DFT results

rhombohedral Al2MgSe4 (R-3m, no. 166), two-dimensional (2D) nanosheet, 1 layer thick | HLE17 | VBM depth below vacuum 6.4 eV